{"compound": "cubic ZnIn3N4", "space_group": "No. 215", "system": "(110) face", "method": "r2SCAN meta-GGA", "surface energy [J/m2]": 1.40}
{"compound": "monoclinic HfSn2S4", "space_group": "No. 12", "system": "(201) face", "method": "r2SCAN+rVV10", "surface energy [J/m2]": 0.25}
{"compound": "tetragonal CoNi2Pt", "space_group": "No. 123", "system": "(111) face", "method": "r2SCAN meta-GGA", "surface energy [J/m2]": 1.91}
{"compound": "hexagonal Tc2Ru3C", "space_group": "No. 187", "system": "(0001) face", "method": "r2SCAN meta-GGA", "surface energy [J/m2]": 2.77}
{"compound": "cubic CdTe3", "space_group": "No. 229", "system": "(100) face", "method": "r2SCAN+rVV10", "surface energy [J/m2]": 0.43}
{"compound": "tetragonal ZnCoS2", "space_group": "No. 115", "system": "(100) face", "method": "r2SCAN meta-GGA", "surface energy [J/m2]": 0.74}
{"compound": "orthorhombic ScTc2SiC", "space_group": "No. 63", "system": "(102) face", "method": "r2SCAN meta-GGA", "surface energy [J/m2]": 1.96}
{"compound": "tetragonal Co17Al15", "space_group": "No. 123", "system": "(001) face", "method": "r2SCAN meta-GGA", "surface energy [J/m2]": 2.37}
{"compound": "monoclinic NaPrSnSe3", "space_group": "No. 5", "system": "(11-1) face", "method": "r2SCAN+rVV10", "surface energy [J/m2]": 0.54}
{"compound": "monoclinic Ge4Si5O18", "space_group": "No. 5", "system": "(001) face", "method": "r2SCAN meta-GGA", "surface energy [J/m2]": 0.63}
{"compound": "orthorhombic Ti2ReSi", "space_group": "No. 40", "system": "(100) face", "method": "DFT (PBEsol)", "surface energy [J/m2]": 2.41}
{"compound": "inverse trirutile Cr2WO6", "space_group": "P42/mnm", "system": "(211) surface", "method": "r2SCAN+U", "surface energy [J/m2]": 1.53}